{"compound": "trigonal SrY3Al8", "space_group": "P3m1, #156", "method": "r2SCAN", "minimum Al–Al interatomic distance [Å]": 2.74, "shortest Y–Al bond length [Å]": 3.24, "shortest Sr–Al bond length [Å]": 3.29}